DFT-r2SCAN run on MgZn3F8(110) surface (Cm, No. 8), outermost layer F, subsurface F and Mg, from the bulk band edges finished: electron affinity = 3.39 eV
DFT-HSE06 run on MgVF6 (P-1), (011) surface, ending in F over 2 F, from the bulk band edges finished: electron affinity = 6.16 eV
DFT-HSE06 run on BaAu2SnS4(010) surface (C2221, No. 20), outermost layer Ba, subsurface 2 S, from the bulk band edges finished: electron affinity = 2.06 eV
r2SCAN+U run on Magnéli phase Ti9O17(001) surface, outermost layer O, subsurface Ti2O, from the bulk band edges finished: electron affinity = 3.53 eV
DFT-r2SCAN run on rock-salt ZnO (Fm-3m), (100) surface, ending in ZnO over ZnO, from the bulk band edges finished: electron affinity = 3.74 eV [lab value: ZnO (P63mc): electron affinity = 4.35 eV (approximate)]
DFT-r2SCAN run on Li3RhH6 (Pnma), (101) surface, ending in H (out of LiH) over Li, Li (out of LiH) and 2 H, from the bulk band edges finished: electron affinity = 2.65 eV
DFT-HSE06 run on SrHf(BO3)2 (R-3), (0001) surface, ending in half a plane of Sr over BO3, from the bulk band edges finished: electron affinity = -1.25 eV
DFT-HSE06 run on SrCaTi2O6(100) surface (Pmc21, No. 26), outermost layer CaO, subsurface O, from the bulk band edges finished: electron affinity = 1.25 eV
DFT-HSE06 run on TaRuAs(110) surface (F-43m, No. 216), outermost layer TaRuAs, subsurface TaRuAs, from the bulk band edges finished: electron affinity = 3.01 eV
DFT-r2SCAN run on weberite-type Gd3NbO7(110) surface (C2221, No. 20), outermost layer O, subsurface 2 O, from the bulk band edges finished: electron affinity = 2.91 eV
DFT-r2SCAN run on CaZnF4 (I41/a), (001) surface, ending in 2 F over CaZn, from the bulk band edges finished: electron affinity = 2.95 eV
DFT-HSE06 run on TaVO4(110) surface (C2/m, No. 12), outermost layer O, subsurface O and V, from the bulk band edges finished: electron affinity = 3.15 eV
r2SCAN+rVV10 run on Ba2SnTe2S2(100) surface (P21/m, No. 11), outermost layer Te, subsurface Te and Sn, from the bulk band edges finished: electron affinity = 4.21 eV
DFT-r2SCAN run on Cu2ZrTe2Se(20-1) surface (C2/m, No. 12), outermost layer Se, subsurface Te, from the bulk band edges finished: electron affinity = 4.25 eV
DFT-HSE06 run on ZnS(10-10) surface (P3m1, No. 156), outermost layer Zn2S2 (out of Zn3S3), subsurface Zn3S3, from the bulk band edges finished: electron affinity = 3.41 eV [lab value: ZnS (zincblende, F-43m): electron affinity = 3.9 eV]
r2SCAN+rVV10 run on cubic GeTe(311) surface, outermost layer a half layer of Ge, subsurface Te, from the bulk band edges finished: electron affinity = 4.34 eV [lab value: GeTe (R3m): electron affinity = 4.2 eV (2e+20 carriers per cm³, from Al-Al2O3-GeTe junction, tunnelling)]
DFT-r2SCAN run on Al4GeO8 (C2/m), (71-1) surface, ending in Al4GeO8 over Al4GeO8, from the bulk band edges finished: electron affinity = 3.71 eV
DFT-HSE06 run on Ba2La2NiTe2O12(0001) surface (R-3, No. 148), outermost layer Ba, subsurface 3 O, from the bulk band edges finished: electron affinity = 0.85 eV
DFT-HSE06 run on LiPdGaF6 (P-31c), (0001) surface, ending in half a plane of Pd over 3 F, from the bulk band edges finished: electron affinity = 5.41 eV
r2SCAN+rVV10 run on Cs2Au2SnS4(011) surface (Fddd, No. 70), outermost layer Cs, subsurface S, from the bulk band edges finished: electron affinity = 2.14 eV
DFT-HSE06 run on MgAl4O7(100) surface (C2/c, No. 15), outermost layer O, subsurface Al, from the bulk band edges finished: electron affinity = 2.57 eV
r2SCAN+rVV10 run on BaMgBiF(101) surface (P4/nmm, No. 129), outermost layer Bi, subsurface MgF, from the bulk band edges finished: electron affinity = 3.21 eV
DFT-r2SCAN run on K3LiP2O7(010) surface (C2221, No. 20), outermost layer Li, subsurface a half layer of K and 2 O, from the bulk band edges finished: electron affinity = -0.82 eV
DFT-r2SCAN run on RhAsO4(110) surface (I41md, No. 109), outermost layer 2 O, subsurface RhAs, from the bulk band edges finished: electron affinity = 6.19 eV
r2SCAN+rVV10 run on C30H28Co2N6O10 (P-1), (001) surface, ending in N over 2 H, from the bulk band edges finished: electron affinity = 3.80 eV
r2SCAN+rVV10 run on MnPS3(001) surface (C2/m, No. 12), outermost layer 3 S, subsurface P, from the bulk band edges finished: electron affinity = 4.19 eV
DFT-HSE06 run on brownmillerite Ca2FeGaO5(010) surface, outermost layer a half layer of O, subsurface Ca, from the bulk band edges finished: electron affinity = 1.92 eV
DFT-r2SCAN run on strontium chlorapatite (Sr5(PO4)3Cl), (10-10) slab, outermost layer a half layer of Sr, subsurface O, from the bulk band edges finished: electron affinity = -0.82 eV
DFT-HSE06 run on Na4UO5(001) surface (I4/m, No. 87), outermost layer Na4UO5, subsurface Na4UO5, from the bulk band edges finished: electron affinity = 0.97 eV
DFT-HSE06 run on α-Fe2O3(01-12) surface, outermost layer O, subsurface Fe, from the bulk band edges finished: electron affinity = 3.52 eV [lab value: Fe2O3 (α, R-3c): electron affinity = 4.5 eV]
DFT-r2SCAN run on gamma-TaON(010) surface, outermost layer TaON, subsurface TaON, from the bulk band edges finished: electron affinity = 4.03 eV
DFT-r2SCAN run on AgAuP3(010) surface (C2/m, No. 12), outermost layer a half layer of Ag, subsurface 2 P, from the bulk band edges finished: electron affinity = 3.29 eV